Calculated properties

Ga$_2$ScAlO$_6$ (C2/m, no. 12), keeping the Lu$_2$ScAlO$_6$ lattice by DFT (PBEsol) => calculated electronic band gap 0.9 eV
chalcopyrite AgGaSe2 (I-42d), +2.25% shear strain between [110] and [001] by DFT (LDA) (remark: doubtful: the gap is so narrow that the bands may be inverted) => conduction-band effective mass 0.04 mₑ